- film of cadmium on CdZnTe₂ (110): r²SCAN specific interfacial energy 0.49 J m⁻²
- film of lanthanum monosilicide on silicon (100), with Y segregation: r²SCAN specific interfacial energy 0.28 J m⁻²
- film of Pd₂As on zinc oxide (101̄0): r²SCAN specific interfacial energy 1.37 J m⁻²
- PdSi on ZnTe(001): r²SCAN specific interfacial energy 0.64 J m⁻²